Ni3Sn-type InNi3, sodium atom occupying an indium lattice site, on 1 of 6 sublattice sites; HSE03 (remark: doubtful); M_tot per cell: 10.49 μB